First-principles data

[r²SCAN+rVV10] Bi1 Cl6 Ge1 Na1 (P4₂nm): nearest-neighbour bond length d(Ge–Cl) = 2.64 Å, nearest-neighbour bond length d(Bi–Cl) = 2.71 Å, nearest-neighbour bond length d(Na–Cl) = 2.74 Å
[r²SCAN+U] SrCuCo2F8 (Cmmm): nearest-neighbour bond length d(Cu–F) = 1.94 Å, nearest-neighbour bond length d(Co–F) = 2.03 Å, nearest-neighbour bond length d(Sr–F) = 2.36 Å
[r²SCAN+rVV10] As4 Ba3 Cu2 (C2/m): nearest-neighbour bond length d(Cu–As) = 2.37 Å, nearest-neighbour bond length d(Ba–As) = 3.26 Å
[r2SCAN] Cr1 Fe2 Rh5 (Pbam): nearest-neighbour bond length d(Cr–Rh) = 2.61 Å, nearest-neighbour bond length d(Fe–Rh) = 2.64 Å
[r²SCAN+rVV10] Ba2VSe4 (P21/m): nearest-neighbour bond length d(V–Se) = 2.31 Å, nearest-neighbour bond length d(Ba–Se) = 3.24 Å
[r2SCAN] La2 Rh1 Zn5 (Cmcm): smallest zinc–zinc separation d_min = 2.50 Å, nearest-neighbour bond length d(Rh–Zn) = 2.55 Å, nearest-neighbour bond length d(La–Rh) = 3.03 Å, nearest-neighbour bond length d(La–Zn) = 3.10 Å
[r2SCAN] Cs1 Li1 O8 Re2 (P3̄m1): nearest-neighbour bond length d(Re–O) = 1.73 Å, nearest-neighbour bond length d(Li–O) = 2.11 Å, nearest-neighbour bond length d(Cs–O) = 3.19 Å
[r2SCAN] Ir5 Mg1 Ti4 (P4/mmm): nearest-neighbour bond length d(Ti–Ir) = 2.58 Å, nearest-neighbour bond length d(Mg–Ir) = 2.76 Å